Calculated properties

Crystal, Symmetry, System, experiment, Theory, Remark, Calculated electronic band gap [eV]
orthorhombic silicon(II) sulfide (SiS), "Cmc21, No. 36", under biaxial strain of +3% in the (010) plane, -, PBEsol+D3(BJ), doubtful: the cell's symmetry or starting geometry may have kept it from a lower structure, 0.0
tetragonal Ag2AlBS4, "I-4, No. 82", under biaxial strain of -1.5% in the (001) plane, -, HSE06, -, 3.3
rhombohedral Ti2AlC, "R-3m, No. 166", under biaxial strain of -1.5% in the (11-20) plane, "unstrained Ti2AlC (MAX phase, P63/mmc): band gap 0 eV (a metal, no gap)", HSE06, -, 0.0
tetragonal LaCoGa5, "P4/mmm, No. 123", -, -, LDA, -, 0.0